{"compound": "tetragonal Ru3W", "space_group": "I4/mmm", "method": "MACE-MPA-0 (machine-learned potential)", "heat of formation [eV/atom]": 0.0}
{"compound": "A15 IrTi3", "system": "Ir-site Mg (MgIr), 1 in 8", "method": "HSE06 hybrid DFT", "DOS within ~0.4 eV of EF [states/eV per atom]": 0.896}